{"formula": "β-Si3N4(0001) slab capped with 6.0 NH2/nm² and 6.0 NH/nm²", "case": "etch step (*N)2(*NH)Si(CF3) + HF(g) → (*N)2SiF(CF3) + *NH2 (HF breaking the Si-N back bond (to *NH)), simulation cell of 1.50 nm²", "xc": "HSE06-D3(BJ)//r2SCAN+rVV10", "remark": "not checked against measurements", "energy change on adsorption of the intact reactant (negative if bound) [eV]": -0.74}
{"formula": "α-cristobalite SiO2(101) surface with 4.9 single silanol groups/nm²", "case": "reaction Ga-O-H* + SiH(NMe2)3 → Ga-O-SiH(NMe2)2* + HNMe2 (next cycle's ligand exchange; following O-H* + GaMe3 → O-GaMe2* + CH4 and then O-GaMe2* + H2O → O-GaMe(OH)* + CH4 and then O-GaMe(OH)* + H2O → O-Ga(OH)2* + CH4; the grafted Ga is bonded to one O and one OH of the surface), in-plane supercell area of 1.63 nm²", "xc": "RPBE//r2SCAN+rVV10", "remark": "not checked against measurements; includes a rearrangement of the surface; the starting surface has a lower form", "energy change on reactant adsorption (adsorbed minus separated) [eV]": -0.08}
{"formula": "otherwise unpassivated InN(11-20) surface", "case": "reaction NH3(g) + Cl* → NH2* + HCl(g) (exchange with a surface group; the molecule's H atom bonds to the surface group's Cl atom, and the rest of the molecule stays on the surface) at a surface In atom, with an H-terminated N neighbour, 1.40 nm² supercell", "xc": "rev-vdW-DF2//r2SCAN+rVV10", "remark": "not checked against measurements; the reference surface relaxed to a lower form; the surface rearranged as it relaxed", "energy of adsorption before reaction, with negative values for bound states [eV]": -1.59, "energy of reaction between isolated reactants and isolated products [eV]": 1.19}
{"formula": "(2×1)-reconstructed Si(100) surface with each dimer atom capped by a single Cl", "case": "etch step (*Si)2(*SiCl)CCl + Cl2(g) → (*Si)2CCl2 + *SiCl2 (Cl2 breaking the C-Si dimer bond; C in place of the reacting Si atom), simulation cell of 1.18 nm²", "xc": "rev-vdW-DF2//r2SCAN+rVV10", "remark": "not checked against measurements", "energy change on adsorption of the intact reactant (negative if bound) [eV]": -0.18, "product energy relative to the separated reactants [eV]": -1.22}
{"formula": "(2×1)-reconstructed Ge(100) surface with each dimer atom capped by a single H", "case": "etch step (*Ge)2(*GeH)Ge(CH3) + HF(g) → (*Ge)2GeF(CH3) + *GeH2 (HF breaking the Ge-Ge dimer bond), simulation cell of 1.28 nm²", "xc": "HSE06-D3(BJ)//r2SCAN+rVV10 with a ωB97M-V cluster correction", "remark": "not checked against measurements", "energy change on adsorption of the intact reactant (negative if bound) [eV]": -0.15, "product energy relative to the separated reactants [eV]": -0.43}
{"formula": "bare a-Al2O3", "case": "ligand transfer O* + TiF4 → O-TiF3* + F*, which hands F to a top Al atom (originally bonded to 3 O), surface area of 1.11 nm² per cell", "xc": "rev-vdW-DF2//r2SCAN+rVV10", "remark": "not checked against measurements; one patch of a glass that a learned potential made", "energy of adsorption before the reaction step (negative if bound) [eV]": -2.34}
{"formula": "Si0.5Ge0.5(100) with dimer Si sites terminated by OH and dimer Ge sites by H, in a side-to-side alternating pattern along the row", "case": "reaction O-H* + TiCl4 → O-TiCl3* + HCl (first ligand exchange), A = 1.22 nm² per surface cell", "xc": "HSE06-D3(BJ)//r2SCAN+rVV10 with a CCSD(T) cluster correction", "remark": "not checked against measurements; one random arrangement of the alloy", "energy of adsorption before reaction, with negative values for bound states [eV]": -1.01, "energy of reaction between isolated reactants and isolated products [eV]": -0.68, "energy change from separated reactants to products still adsorbed on the surface [eV]": -0.88, "energy of desorption of the gaseous product [eV]": 0.20}
{"formula": "fluorinated bixbyite-phase Y2O3(111), surface F density 9.3 nm⁻²", "case": "etch step *YF3 + HF(g) → *YF3-F + H (on 1 O), where F is shared with Y (HF splitting its H-F bond), simulation cell of 1.94 nm²", "xc": "r2SCAN+rVV10", "remark": "not checked against measurements; the surface has many forms, and lower ones may exist", "energy change on adsorption of the intact reactant (negative if bound) [eV]": -0.88, "product energy relative to the separated reactants [eV]": -0.10}